Computed values

We ran r²SCAN on Ca₂OsH₆ in Fm-3m and found that its differential Raman cross-section per unit volume of the most intense peak between 1800 and 2800 cm⁻¹ is 427.5 10⁻⁹ per cm and steradian.